DFT results

Q: What does DFT (r2SCAN) give for an O atom (bonded to 2 In and 1 Ga; to 3 In and 1 Ga without the defect; 3.29 Å from the defect) at an O vacancy holding one H (charge +1; as H on metal; the missing O was bonded to 2 In, 1 Ga and 1 Zn; nearest metals Zn at 2.1 Å, Ga at 2.2 Å, In at 2.6 Å, In at 2.7 Å and Ga at 3.3 Å) in reduced-density amorphous InGaZnO4 (ρ = 4.75 g cm⁻³) (remark: not checked against measurements; a learned potential made the glass; without the cell's charged background, about 0.2 eV higher per unit of positive charge; with the core hole its sign may differ)?
A: The O 1s XPS binding energy shift (initial-state approximation) referenced to the mean of all O sites in the defect-free film is -0.18 eV and the change in the atom's initial-state O 1s binding energy on introducing the defect is 0.07 eV.